{"formula": "K2NaOCl", "sg": "Amm2, no. 38", "xc": "r2SCAN+rVV10", "mean Bader charge (K) [e]": 0.80, "mean Bader charge (Na) [e]": 0.83, "mean Bader charge (O) [e]": -1.55, "mean Bader charge (Cl) [e]": -0.89}